{"compound": "rock-salt MgO with 2 Be for Mg in 16 formula units", "system": "one quasi-random cell, (111) film at +1% biaxial strain, space group P1, pseudocubic axes a ≤ b ≤ c", "method": "GGA-PBEsol", "remark": "the same calculation in PBEsol on the r2SCAN+rVV10 structure missed its lab check", "optical permittivity along a": 3.21, "optical permittivity along b": 3.21, "optical permittivity along c": 3.23}
{"compound": "gas-phase reaction CH3N(CH3)CH2CH2NCH2 → HN(CH3)2 + CH2CHNCH2", "method": "optB88-vdW//PBE0-D3(BJ)", "remark": "not checked against measurements", "reaction enthalpy at 298 K [kJ/mol]": 56.6}
{"compound": "appearance of Cl⁺ from gaseous SnCl3(NiPr2) under electron impact (co-products: SnCl2(NiPr2) + 2 e⁻)", "method": "ωB97M-V//ωB97X-D3(BJ)", "remark": "not checked against measurements", "thermochemical threshold energy at 0 K [eV]": 16.34}
{"compound": "amorphous InGaZnO4 with a low mass density of 5.53 g cm⁻³", "system": "In atom (neighbours O at 2.04, 2.06, 2.18, 2.29 and 2.56 Å; nearest metal Zn at 3.03 Å; 2.84 Å from the defect) at an O vacancy holding one H (charge 0; as H on metal; the missing O was bonded to 3 In and 1 Ga; nearest metals Ga at 1.9 Å, In at 2.3 Å, In at 2.5 Å, In at 2.8 Å and In at 2.9 Å)", "method": "LAK on r2SCAN geometries", "remark": "a learned potential made the glass; this form is never the stable one in HSE06", "net s spin on the atom (in its PAW sphere) [electrons]": 0.000, "net p spin on the atom (in its PAW sphere) [electrons]": 0.002, "net d spin on the atom (in its PAW sphere) [electrons]": 0.005}
{"compound": "amorphous In-Ga-Zn oxide (In:Ga:Zn = 10:1:1)", "system": "O atom (bonded to 4 In; 2.98 Å from the defect) at interstitial H (charge -1; as H on metal; nearest metals In at 1.9 Å, In at 2.2 Å, In at 2.6 Å, In at 3.2 Å and In at 3.3 Å)", "method": "HSE06 on r2SCAN geometries", "remark": "such values missed their lab check; a learned potential made the glass; usually not the lowest form at this charge", "quadrupole coupling C_Q of ¹⁷O [MHz]": -1.83}
{"compound": "clean NiAl(110) surface after uptake of 13.0 H atoms/nm²", "system": "removal of one surface atom as Ni(g), 0.92 nm² cell", "method": "rev-vdW-DF2//r2SCAN+rVV10", "remark": "not checked against measurements; an upper bound", "removal energy (at the easiest site found, with any ligands taken from the surface) [eV]": 5.57}
{"compound": "amorphous In-Ga-Zn oxide (In:Ga:Zn = 1:3:2)", "system": "In atom (bonded to 6 O at 2.06 to 2.43 Å), defect-free, quenched sample 4", "method": "r2SCAN meta-GGA", "remark": "such values missed their lab check, which had only other elements; a learned potential made the glass", "quadrupole coupling C_Q of ¹¹⁵In [MHz]": -271, "field-gradient asymmetry η": 0.48}
{"compound": "gaseous Si(OtBu)2", "system": "name: bis(tert-butoxo)silicon", "method": "ωB97M-V//ωB97X-D3(BJ)", "remark": "not checked against measurements", "vertical ionization energy [eV]": 8.53, "adiabatic ionization energy [eV]": 7.95}
{"compound": "Si0.5Ge0.5(100)-(2×1), with one Cl on each dimer atom", "system": "reaction B2H6 → B2H5* + H*, 1.22 nm² cell, gas at 10 Pa", "method": "transition-state theory on HSE06-D3(BJ)//r2SCAN+rVV10", "remark": "r2SCAN+rVV10 missed its lab check on sticking probabilities; a lower path may exist; one random arrangement of the alloy; with estimated vibrations", "log10 of the rate constant of the reaction from the adsorbed state in s⁻¹ (250 °C)": -6.9}
{"compound": "AlRu", "space_group": "Pm-3m, No. 221", "system": "freestanding 1.2-nm-diameter nanowire oriented along the [110] direction, 36 atoms per repeat, as Al18Ru18, 300 K, current along the wire, by projection on atomic spheres", "method": "r2SCAN meta-GGA", "remark": "magnetic here, unlike the bulk, perhaps spuriously; functionals differ widely on its moments", "share of the ballistic conductance (on the undercoordinated atoms) [%]": 76.0}
{"compound": "amorphous Ga2O3", "system": "O atom (bonded to 3 Ga at 1.82 to 1.90 Å), defect-free, quenched sample 2", "method": "LAK on r2SCAN geometries", "remark": "such values missed their lab check; a learned potential made the glass", "quadrupole coupling C_Q of ¹⁷O [MHz]": 4.80}
{"compound": "perovskite SrTiO3 with 2 N for O and 1 O vacancy in 4 formula units", "system": "lowest arrangement found, stress-free, space group P1", "method": "r2SCAN+rVV10", "remark": "not checked against measurements", "effective coordination number of Ti": 5.1, "largest displacement of Ti from its ideal site [Å]": 0.25, "largest displacement of O from its ideal site [Å]": 0.48, "largest displacement of N from its ideal site [Å]": 0.25}
{"compound": "titanium-doped o-HfO2 (Pbcn), dopant content 6.25% of cation sites", "system": "clamped to the polar phase's (001) plane at -2% biaxial strain, in its own lowest orientation, one quasi-random Hf30Ti2O64 cell", "method": "r2SCAN+rVV10", "volume per cation site [Å³]": 35.76, "mean in-plane stress (positive if tensile) [GPa]": -2.0}
{"compound": "amorphous WO3 with 4.1 OH/nm² (model of the native oxide on W)", "system": "reaction O-H* + HfCp(OMe)3 → O-Hf(C5H5)(OMe)2* + MeOH (HfCp(OMe)3 = (cyclopentadienyl)trimethoxohafnium), 1.46 nm² cell, gas at 10 Pa", "method": "transition-state theory on r2SCAN+rVV10", "remark": "this method missed its lab check on sticking probabilities; an upper limit; no saddle was found; one patch of a glass that a learned potential made", "log10 of the reaction probability per collision (250 °C)": 0.0}
{"compound": "cyclo-CH2CH2CH2CH2CH2CH2CH2CH_ads at the Ru(0001) surface", "method": "RPBE//rev-vdW-DF2", "remark": "the same calculation in rev-vdW-DF2 missed its lab check", "formation energy (against CH4(g) and H2(g)) [eV]": 8.18}
{"compound": "gas-phase dissociation SnH(OMe) → Sn(OMe) + H", "method": "ωB97M-V//ωB97X-D3(BJ)", "remark": "not checked against measurements", "bond dissociation energy at 0 K [eV]": 2.68}
{"compound": "pair of neutral Ne and Tl atoms in vacuum", "system": "lowest electronic state found, relative to the separate atoms", "method": "scalar-relativistic PBE0", "remark": "not checked against measurements", "interaction energy (0.6 Å apart) [eV]": 698.0, "interaction energy (0.7 Å apart) [eV]": 411.4, "interaction energy (0.8 Å apart) [eV]": 253.7}
{"compound": "gas-phase reaction La(iBu)Cl2 → LaCl2 + iBu", "method": "r2SCAN-D4//PBE0-D3(BJ)", "remark": "not checked against measurements", "bond dissociation enthalpy at 298 K [kJ/mol]": 260.1}
{"compound": "amorphous Al2O3 with 7.2 OH per nm²", "system": "Mo(CO)6 adsorbed on a full inhibitor layer of butanoic acid (bound by nPrCOOH + OH* → C4H7O2* + H2O; 4.5 per nm²), less one molecule per cell,, 1.11 nm² cell, gas at 10 Pa", "method": "transition-state theory on r2SCAN+rVV10", "remark": "not checked against measurements; one patch of a glass that a learned potential made; the reference layer relaxed to a lower form; the slab has a lower form; with estimated vibrations", "log10 of the equilibrium fractional coverage by the intact molecule, ignoring reactions (250 °C)": -4.7}
{"compound": "yttrium-doped tetragonal HfO2 (space group P42/nmc) with Y on 6.25% of its cation sites and compensating vacancies on 1.56% of its O sites", "system": "clamped to the polar phase's (001) plane at +3% biaxial strain, in its own lowest orientation, one quasi-random Hf30Y2O63 cell", "method": "DFT-LDA", "remark": "not checked against measurements; the tetragonal cell is distorted, and is tetragonal only on average", "mean optical permittivity": 4.92}
{"compound": "polar orthorhombic (Pca21) ZrO2 with Ca on 3.12% of the cation sites and compensating vacancies on 1.56% of the O sites", "system": "(001) film at -3% biaxial strain, one quasi-random Zr31CaO63 cell", "method": "DFT-LDA", "remark": "not checked against measurements", "mean static permittivity (at fixed strain)": 23.8, "static permittivity normal to the film (at fixed strain)": 28.4, "mean optical permittivity": 5.44, "static permittivity along the long axis a (at fixed strain)": 19.6, "static permittivity along b (at fixed strain)": 23.6, "static permittivity along the polar axis c (at fixed strain)": 28.4}
{"compound": "asymmetric 45.0° grain boundary (4 -4 1)/(-1 -14 10) (Σ99) in fcc Ir", "method": "GGA-PBEsol", "remark": "not checked against measurements", "grain boundary energy [J/m²]": 2.12}
{"compound": "gaseous Pt(CO)3(SMe2)", "method": "PBE0-D3(BJ)", "shortest Pt-C distance (centre to ligand) [Å]": 1.915, "longest Pt-C distance (centre to ligand) [Å]": 1.925, "Pt-S distance (centre to ligand) [Å]": 2.541, "intrinsic atomic orbital charge on the central Pt [e]": 0.66, "Bader charge on the central Pt [e]": 0.25}
{"compound": "HfF4(100) with one added HfF4 unit", "system": "ligand transfer F* + SiCl4 → Cl* + SiFCl3, which hands Cl to the added Hf atom (originally bonded to 6 F), 1.52 nm² cell", "method": "RPBE//r2SCAN+rVV10", "remark": "not checked against measurements", "adsorption energy before reaction (negative if bound) [eV]": 0.74, "reaction energy (from the separated reactants to the separated products) [eV]": 0.07, "reaction energy (from the separated reactants to the adsorbed products, before desorption) [eV]": 0.31, "desorption energy of the gaseous product [eV]": -0.25, "reaction energy (from the separated reactants to the separated products, in the surface's lowest form found) [eV]": -0.13}
{"compound": "individual Al atom on free-standing graphene with a pore-6 defect (six atoms of one ring removed) and 6 O substitutionals on the rim sites", "method": "RPBE on r2SCAN+rVV10 geometries", "remark": "the same calculation in r2SCAN+rVV10 missed its lab check", "binding energy (at its deepest site, against the free atom, positive if bound) [eV]": 0.44, "energy relative to an adatom on the pristine sheet (at its deepest site) [eV]": 0.21}
{"compound": "gas-phase dissociative ionization e⁻ + FeCpMe(CO) → FeCpMe + CO⁺ + 2 e⁻", "method": "PBE0-D3(BJ)//ωB97X-D3(BJ)", "remark": "not checked against measurements; a structure keeps a stray imaginary mode", "thermochemical threshold energy at 0 K [eV]": 14.70}
{"compound": "H-transfer step from adsorbed HCOOH to the W(110) surface, HCOOH* → HCOO* + H*", "method": "RPBE//rev-vdW-DF2", "activation barrier from the adsorbed reactant [eV]": 0.67, "energy of the transition state relative to the gas-phase reactant [eV]": -0.11}
{"compound": "rutile (TiO2)", "system": "Al dopant on a Ti site, charge 0, spin 1/2, about C1 symmetry, nucleus: O with 3 Ti at 1.90 to 2.02 Å, 2.77 Å from the atom with the most spin, mean of 2 alike", "method": "DD-PBE0 on HSE06 geometries", "isotropic ¹⁷O hyperfine coupling a [MHz]": -4.34, "axial ¹⁷O hyperfine coupling b (A∥ = a + 2b) [MHz]": -4.90, "net spin on the atom (in its Voronoi cell) [electrons]": 0.028}
{"compound": "Zr", "space_group": "P63/mmc, No. 194", "system": "W diffusing by the vacancy mechanism, on Zr's site, paired with a vacancy of Zr", "method": "r2SCAN meta-GGA", "magnetic moment of W (at the transition state) [μB]": 0.0, "relaxation volume (at the transition state) [Å³]": -21.4, "shortest W-Zr distance (at the transition state) [Å]": 2.63}
{"compound": "anatase-phase TiO2 in which 2 Sc and 1 Mo replace Ti atoms in a cell of 16 formula units", "system": "lowest arrangement found, stress-free, space group P-4m2", "method": "r2SCAN+rVV10", "remark": "not checked against measurements", "effective coordination number of Sc": 5.9, "largest displacement of Sc from its ideal site [Å]": 0.02, "mean bond length of Mo [Å]": 1.891, "shortest bond of Mo [Å]": 1.856, "effective coordination number of Mo": 5.7, "largest displacement of Mo from its ideal site [Å]": 0.00}
{"compound": "bare Mo(110)", "system": "B atom (in B2H5; bonded to 3 H and B, and to 3 Mo of the surface) of reacted B2H6 (split into B2H5 (on Mo) and H (on Mo)), coverage 0.89 per nm²", "method": "RPBE ΔSCF on r2SCAN+rVV10 geometries", "remark": "not checked against measurements; other products may be lower", "core-level B 1s binding-energy shift (relative to B bonded to 4 H and B in gaseous B2H6, after adding the adsorbate-free surface's work function) [eV]": -3.19}
{"compound": "an O vacancy with added F near the interface of amorphous HfO2 on amorphous InGaZnO4", "system": "1.1 Å into the amorphous HfO2 from interface 1", "method": "r2SCAN meta-GGA", "remark": "one site in one model; a nearby site is lower; a lower state of another sort isn't counted; a lower structure may be missing; includes a wider rearrangement of the stack; not checked against measurements", "binding energy (positive if bound) relative to a free F atom (Fermi level at the VBM of amorphous InGaZnO4) [eV]": 4.94, "binding energy (positive if bound) relative to a free F atom (Fermi level at mid-gap of amorphous InGaZnO4) [eV]": 5.69, "binding energy (positive if bound) relative to a free F atom (Fermi level at the CBM of amorphous InGaZnO4) [eV]": 6.45}